Simulation summary

Crystal  Symmetry  lab value  Theory  Remark  Result
Zr3Sc gate electrode on ZrO2  -  -  DFT-r2SCAN  a learned potential made the glass  work function of the parted electrode 3.32 eV; unrelaxed work of separation 4.30 J/m²
InSe (0001) (P-6m2) covered by CsPbF3 (100) (Pm-3m)  -  -  r²SCAN+rVV10  -  work of separation 0.204 J/m²; shortest distance across 3.34 Å; interface dipole -0.363 eV
SnO2 (110) (P42/mnm) covered by Ga2AsP (100) (P-4m2) [zincblende (110)]  -  -  r²SCAN+rVV10  -  work of separation 1.50 J/m²; shortest distance across 1.67 Å; interface dipole -1.01 eV
Ruddlesden–Popper Sn2Ba3O7  -  -  r²SCAN, for its lowest face  -  surface energy 0.54 J/m²; ionisation energy of the face 3.89 eV
Rb2S (111) (Fm-3m)/In6WO12 (0001) (R-3) junction  -  -  r²SCAN+rVV10 with HSE06 band edges  -  valence offset (film less substrate) 2.97 eV; conduction offset (film less substrate) 2.21 eV
Ga0.75In0.25Sb/Ga0.6875Al0.3125Sb heterostructure, strained to InAs (001)  -  -  HSE06+SOC  -  electron barrier from the first layer into the second 0.371 eV; hole barrier from the first layer into the second 0.213 eV; calculated first layer's gap 0.411 eV; calculated second layer's gap 0.996 eV
ReTc on amorphous SiO2  -  -  DFT-r2SCAN  a learned potential made the glass  effective work function 4.15 eV; work function of the parted electrode 4.18 eV; unrelaxed work of separation 1.37 J/m²
intermetallic Sc2Pd3  Cmcm  -  DFT-r2SCAN  -  bulk modulus 126 GPa
Cr (110) coating on α-cristobalite-structured SiO2 (001)  -  Cr on SiO2 (amorphous): Schottky barrier for electrons 3.27 eV (film, 298 K, photoemission)  r²SCAN+rVV10 with HSE06 band edges  -  electron barrier 3.08 eV
K2PdCl4 (111) (P4/mmm) covered by Cu3PSe4 (110) (Pmn21)  -  -  r²SCAN+rVV10  -  work of separation 0.231 J/m²; shortest distance across 2.34 Å; interface dipole 0.0610 eV
ScHf6N  C2/c  -  DFT-r2SCAN  -  density 11.68 g/cm³; energy above competing phases 30 meV/atom; cohesive energy 6.44 eV/atom; states at Fermi level 0.69 per eV per atom
BiAlO3 (11-20) (R3c) covered by HfSi (110) (Pnma)  -  -  r²SCAN+rVV10  -  shortest distance across 1.74 Å
CdSnP2 (110) (I-42d) contacted by Al (100) (Fm-3m)  -  -  r²SCAN+rVV10 with HSE06 band edges  this method failed a lab check: a barrier's change between two metals on one substrate  electron barrier 0.168 eV; hole barrier 1.03 eV
intermetallic SrCa2Au  Pnma  -  DFT-r2SCAN  -  density 4.30 g/cm³; energy above competing phases 21 meV/atom; cohesive energy 2.82 eV/atom
BaSnO3 (100) (Pm-3m) covered by KMgF3 (100) (Pm-3m), coincidence cell 4  -  -  r²SCAN+rVV10  -  work of separation 0.970 J/m²; shortest distance across 2.05 Å; interface dipole -0.0522 eV
monolayer antimonene stacked on monolayer PbI2  -  -  r²SCAN+rVV10 with HSE06 band edges  -  electron barrier from the lower sheet into the upper 0.837 eV